Computed values

alpha-Al$_{2}$O$_{3}$, substitutional Ca impurity at the Al site paired with a substitutional N impurity at the O site, charge -1, spin 1/2, about C1 symmetry, nucleus: Al with 5 O at 1.87 to 1.99 Å and 1 N at 1.90 Å, 1.9 Å from the atom with the most spin by PBEsol on HSE06 geometries → ²⁷Al quadrupolar coupling constant -5.07 MHz, site spin magnetisation (Voronoi-cell integration) 0.002 electrons
wurtzite AlN [P63mc], Ca on Al's site next to a vacancy of N, charge +1, spin 1/2, about Cs symmetry, nucleus: Al with 3 N at 1.82 to 1.84 Å, 3.75 Å from the atom with the most spin by PBEsol on HSE06 geometries → ²⁷Al quadrupolar coupling constant 24.4 MHz, site spin magnetisation (Voronoi-cell integration) 0.063 electrons